{"formula": "CdZn2Te3", "sg": "C222_1", "case": "+2.25% biaxial strain in (100), no Poisson relaxation", "xc": "r2SCAN", "mean electron mass [electron masses]": 0.10}